Computed values

monoclinic ordered MgS₀.₈Se₀.₂ in Cm, monoclinic
functional: PBEsol
mean Mg-site bond distance (CN = 4): 2.471 angstrom

monoclinic HgMg₂O₃ in Cm, monoclinic
functional: PBE
mean Mg-site bond distance (CN = 4): 2.006 angstrom

monoclinic ordered Mg₀.₅Zn₀.₅SnO₃ in Cm, monoclinic
functional: PBE
mean Mg-site bond distance (CN = 4): 1.981 angstrom

monoclinic MgSn₅O₆ in Cm, monoclinic
functional: PBE
mean Mg-site bond distance (CN = 4): 2.007 angstrom

hexagonal CuMgO₂ in P6̄m2, hexagonal
functional: LDA
remark: doubtful
mean Mg-site bond distance (CN = 4): 2.000 angstrom

monoclinic MgHgZnTe₃ in Cm, monoclinic
functional: r2SCAN
mean Mg-site bond distance (CN = 4): 2.787 angstrom

monoclinic Mg₂SO₄ in P2/c, monoclinic
functional: PBE
mean Mg-site bond distance (CN = 4): 2.335 angstrom

monoclinic ordered Mg₀.₆Zn₀.₄S₀.₆Se₀.₄ in Cm, monoclinic
functional: r2SCAN
mean Mg-site bond distance (CN = 4): 2.489 angstrom

monoclinic Mg₂Sn₂GeO₈ in C2/m, monoclinic
functional: r2SCAN
mean Mg-site bond distance (CN = 4): 1.951 angstrom

monoclinic Mg₃GeO₄ in Cm, monoclinic
functional: rev-vdW-DF2
mean Mg-site bond distance (CN = 4): 2.017 angstrom

PbMg2SeTe2 in Cm
functional: r2SCAN
mean Mg-site bond distance (CN = 4): 2.753 angstrom

monoclinic ordered Mg₀.₇₅Hg₀.₂₅S₀.₇₅Se₀.₂₅ in Pm, monoclinic
functional: PBEsol
mean Mg-site bond distance (CN = 4): 2.477 angstrom